{"formula": "SiCl3F on the mixed cobalt/silicon-terminated CoSi2 (110) surface", "xc": "rev-vdW-DF2", "intra-adsorbate F–Si bond length [Å]": 1.59, "intra-adsorbate Si–Cl bond length [Å]": 2.03}